transition-state theory on r2SCAN+rVV10 gives WCl5 adsorbed on a full inhibitor layer of bis(dimethylamino)dimethylsilane (bound by SiMe2(NMe2)2 + H* → SiC4H12N* + C2H7N; 2.1 per nm²), less one molecule per cell, on amorphous SiO2 surface bearing 4.1 OH groups per nm² (1.45 nm² supercell, gas pressure 10 Pa) (remark: not checked against measurements; a better pose may have been missed; one patch of a glass that a learned potential made; the reference layer relaxed to a lower form; the slab has a lower form; with estimated vibrations) a lg θeq for molecular adsorption at 400 °C, with no reactions considered of -6.8.